Calculated properties

We ran r²SCAN+rVV10 on the reaction Se-Se + H2O → Se-OH + H-Se of one molecule with one Se-Se bond in As2Se3 glass (at one 2.36 Å bond picked for a low transition state, with the attacked Se bonded to 1 Se and 1 As, and the leaving Se to 1 Se and 1 As at an angle of 99° to the bond, in the product) (remark: a learned potential made the glass) and found that its Se···Se separation between the attacked centre and the departing atom is 3.10 Å, its Se···O separation of the attacked centre and the guest molecule's O is 1.82 Å, its internuclear distance r from the transferred H to the O of the attacking molecule is 2.47 Å and its distance between the leaving Se and the transferred H is 1.48 Å.